Calculated properties

bilayer of H-MoSeTe (Te-Mo-Se from the bottom) on H-MoSeTe (Se-Mo-Te from the bottom) in AbA CbC stacking, registry given bottom first, anions in caps by r²SCAN+rVV10 (remark: not checked against measurements) => energy relative to AbA BaB stacking 39.78 meV per unit cell, interlayer distance between facing atomic planes 3.845 Å, interlayer shear mode (SM) frequency for rigid layers 7.3 cm^-1, ω_LBM (rigid layers) 22.8 cm^-1
gas-phase proton-transfer reaction Ta(CH3O)(CH3)2Cl2 + CH3OH → Ta(CH3O)2(CH3)Cl2 + CH4 by ωB97M-V//ωB97X-D3(BJ) => Eckart tunneling coefficient of the highest-lying transition state at 100 °C 2.7, Eckart tunneling coefficient of the highest-lying transition state at 200 °C 1.8, Eckart tunneling coefficient of the highest-lying transition state at 300 °C 1.5, Eckart tunneling coefficient of the highest-lying transition state at 400 °C 1.4
P_Cu substitution at the metastable configuration of the coincidence-site-lattice interface between Al-terminated θ-CuAl2(001) and Ta-terminated WC-type TaN(0001), 1 solute per 1.08 nm², 3:15 surface unit cell match, twist angle 15°, TaN strain 0.1% and -3.7% by r2SCAN (remark: not checked against measurements; an idealized interface, with no sites tried inside the TaN; the clean interface may be only metastable) => ΔE_seg for the lowest-energy segregation site, bulk CuAl2 substitutional reference (negative = attractive) -1.71 eV
(101) face of α-cristobalite (SiO2) bearing 4.9 single silanols (≡Si–OH) per square nanometre, reaction O-P(NMe2)2* + H2O → O-P(NMe2)(OH)* + HNMe2 (co-reactant's ligand exchange; following O-H* + P(NMe2)3 → O-P(NMe2)2* + HNMe2; the grafted P is bonded to one O of the surface), A_cell = 1.63 nm² by rev-vdW-DF2//r²SCAN+rVV10 (remark: r2SCAN+rVV10 missed its lab check on barriers; a higher saddle may lie on the way; a lower path may exist) => activation energy Ea measured from the adsorbed state 1.48 eV, ETS relative to the separated reactants 0.72 eV, reverse energy barrier from the product state before desorption 1.52 eV
metal-insulator-metal stack of amorphous HfO2 and amorphous SiO2 with TiN(001) electrodes (oxygen excess of 1.7 nm⁻²), interstitial H (3.2 Å into the electrode from the electrode's outer plane against the amorphous HfO2; nearest its centre are H at 0.0 Å, Ti at 1.8 Å and Ti at 1.8 Å) in a stack by PBEsol on r²SCAN geometries (remark: atoms' shifts narrowly missed their lab check; one small model of the interface; the stack has a lower, rebuilt form) => defect-induced ΔEB(Ti 2p) (initial state, averaged over 2 atoms 3.5 Å from the defect center) 0.04 eV
RuAl (Pm-3m), randomly placed Zr atoms on Al sites, 11.8 per 100 lattice sites, or 24% of the Al sites by PBEsol => atomic RMSD from ideal lattice sites 0.08 Å, ε_max, largest principal strain against the volume-matched perfect crystal, in any cell, ±2 pp 0.1 %
rutile TiO2 (P42/mnm), Cu on Ti's site, net spin 1 μB at charge -2 and 0 μB at charge -3 by HSE06 (remark: the carrier changes its orbital on the way; depends on the cell's size; the host also self-traps holes; such barriers missed their lab check, and real ones can be far lower) => Marcus barrier for hole capture in charge state -3 1.55 eV
cubic gallium(III) arsenide, Ga_As–v_As center, spin magnetic moments of 0 and 1 μB in charge states +1 and 0, respectively, metastable in charge state 0 by HISS (remark: such values missed their lab check) => emission FWHM at 0 K for electron capture in charge state +1 0.19 eV, PL band width W(0 K) for hole capture by the 0 state 0.12 eV
transfer of one hydrogen atom from Si3H8* to the surface, leaving SiH3SiH2SiH2*, on CoSi(100) (Co/Si-terminated, 3.4 preadsorbed CO/nm²), slab cell with a surface area of 1.17 nm² by rev-vdW-DF2 (remark: this method missed its lab check on clean surfaces' barriers; an adsorbate has partly split) => reverse activation barrier from the separately adsorbed products 0.89 eV
amorphous indium zinc oxide with an atomic In:Zn ratio of 1:2, Zn atom (with a share of the trapped electrons; neighbours O at 1.89, 2.05 and 2.07 Å; nearest metal In at 2.46 Å; 3.06 Å from the defect) at an O vacancy holding one H (charge -1; as H on metal; the missing O was bonded to 3 Zn; nearest metals Zn at 1.7 Å, Zn at 1.7 Å, Zn at 2.8 Å, Zn at 3.1 Å and In at 3.1 Å) by LAK ΔSCF on r²SCAN geometries (remark: not checked against measurements; a learned potential made the glass; it may ionize in a larger cell; metals trap two of the electrons, and in HSE06 such forms are almost never as stable as charge +1; includes a lasting rearrangement of the glass; without the cell's charged background, about 0.2 eV higher per unit of positive charge) => ΔBE(Zn 2p) relative to the Zn mean in the defect-free film -0.49 eV
single adatom of Pd at a step of type A (square microfacet) on Pt(111) by RPBE => step attachment energy at the ascending step edge, relative to the terrace (negative if bound to the step) -0.623 eV
transition state of the gas-phase silylation Ni(dmap)2 + SiH2Cl2 → Ni(SiHCl2)(dmap) + Hdmap, singlet path; Hdmap: 1-dimethylamino-2-propanol, dmap: 1-dimethylamino-2-propoxide by ωB97X-D3(BJ) (remark: spin-contaminated) => imaginary frequency magnitude 43 cm^-1, total Hirshfeld charge of the reactant 1 fragment 0.43 e
H2O2/HF oxidation of the Ge-H bond in the SiGe cluster model GeH(SiH3)2-H, in water, +3 explicit H2O, [preassociated etchant] = 1 M, one-step oxidation by r²SCAN-D4/SMD//B3LYP-D4 (remark: this method missed its lab check) => complexation free energy at 25 °C (reactant complex minus separated reactants) 25.8 kJ/mol, ΔG‡ relative to separated reactants for Ge-O bond formation, H-O bond formation, Ge-H bond breaking, O-O bond breaking and H transfer, 25 °C 80.9 kJ/mol, relative Gibbs energy of the post-reaction complex (25 °C, separated reactants as zero) -337.7 kJ/mol
vanadium mononitride (VN) (P-6m2), Cr_i by r2SCAN (remark: not checked against measurements) => heat of solution of Cr from bulk chromium 9.01 eV
titanium disilicide (TiSi2) (Cmcm), He_i, lowest-energy site, He coordinated by 5 Si by r2SCAN => He Bader charge -0.20 e, Bader atomic volume of helium 3.8 Å³
BN (F-43m), Mn on B's site by r2SCAN (remark: this charge state isn't settled) => dNN(Mn–N) at q = +1 1.74 Å, Mn displacement from the ideal lattice site, charge state +1 0.02 Å, dNN(Mn–N) at q = 0 1.77 Å, Mn displacement from the ideal lattice site, charge state 0 0.01 Å
monoclinic HfO2 (P21/c), In on Hf's site next to interstitial Li, charge +1, spin 1/2, about C1 symmetry, nucleus: Hf with 7 O at 2.07 to 2.19 Å, 2.16 Å from the atom with the most spin by DD-PBE0 on HSE06 geometries (remark: the isotropic part lacks core polarization) => isotropic hyperfine coupling constant of ¹⁷⁷Hf -20.0 MHz, ¹⁷⁷Hf anisotropic hyperfine parameter b (A∥ = a + 2b) -0.73 MHz
cubic Sc2O3 (Ia-3), vacancy of Sc, on the Sc site with 6 O neighbours at a mean 2.12 Å, net spin 0 μB at charge -1 and 1 μB at charge -2, in a metastable form at charge -2 by HSE06 + one-dimensional multiphonon theory (remark: one charge is never the lowest (negative U); a lower electronic state was found; the carrier changes its orbital on the way; one vibration describes it poorly; other routes probably dominate; such values missed their lab check badly, and real capture can be far faster) => direct multiphonon-emission cross section for valence-band hole capture at 300 K, q = -2 3.2e-16 cm², direct multiphonon-emission cross section for valence-band hole capture at 150 K, q = -2 4.1e-19 cm², hole trapping coefficient at 300 K via direct multiphonon emission, trap charge state -2 prior to capture 1.4e-09 cm³/s, Ea of the hole-capture cross-section σp(T) around 300 K (initial charge state q = -2) 0.17 eV
rhombohedral BaTiO3 (R3m), Ag on Ti's site by DD-RSH-CAM (remark: less sure for a partly filled d or f shell; a charge may not be stable) => charge-state transition level (0/-1) referenced to the VBM 1.09 eV, charge-state transition level (0/-1) under the CBM 4.10 eV
amorphous gallium zinc oxide with an atomic Ga:Zn ratio of 5:1, O atom (bonded to 2 Ga and 1 Zn; 2.92 Å from the defect) at an O vacancy with one H 2.9 Å away (charge -1; as H on metal; the missing O was bonded to 3 Ga; the metals nearest to the vacant site are Ga at 1.6 Å, Ga at 1.6 Å, Ga at 2.1 Å, Ga at 3.4 Å and Ga at 3.4 Å) by r2SCAN (remark: not checked against measurements; a learned potential made the glass; metals trap two of the electrons; without the cell's charged background, about 0.2 eV higher per unit of positive charge; with the core hole its sign may differ) => initial-state chemical shift of the O 1s binding energy from its mean in the defect-free film -0.17 eV, initial-state chemical shift of the O 1s XPS binding energy from the same atom's defect-free value -0.34 eV
2H-aluminum nitride, Ti_Al, total magnetization (μB): 0 for q = +1, 1 for q = 0 by HISS (remark: such barriers missed their lab check, and real ones can be far lower) => Marcus barrier for electron capture in charge state +1 1.02 eV, classical barrier for hole capture at charge state 0 (configuration-coordinate diagram) 2.21 eV, Marcus barrier for hole capture in charge state 0 1.92 eV
polar o-Hf0.5Zr0.5O2 co-doped on the cation sublattice with Sr (3.12%) and Ta (6.25%), 0 GPa, Zr15Hf14Ta2SrO64 quasirandom supercell, single configuration by r2SCAN => ⟨ε^S⟩, static relative permittivity 24.6, κ along the long axis a (static, fixed strain) 21.4, constant-strain static dielectric constant, b-axis component 27.1, static dielectric tensor component ε33 at fixed strain, with 3 along the polar axis c 25.4
(Ca, Ta) co-doped monoclinic HfO2 (P21/c) with 6.25% Ca and 12.5% Ta on the cation sites, 0 GPa, Hf26Ta4Ca2O64 quasirandom supercell, single configuration by HSE06 on r²SCAN+rVV10 geometries (remark: not checked against measurements) => highest occupied electronic level measured from that of the polar Pca2_1 structure, with energies lined up at the anions -0.22 eV, lowest unoccupied level relative to that of the polar Pca21 phase, aligned at the anions -0.03 eV
tantalum nickel selenide Ta2NiSe7 (C2/m), r²SCAN geometry, b < a < c setting by r2SCAN (remark: without dispersion, so weakly bound layers or chains may lie too far apart) => product of bulk resistivity and electron mean free path ρ0λ (constant λ, conductivity averaged over directions) 138 ×10⁻¹⁶ Ω m²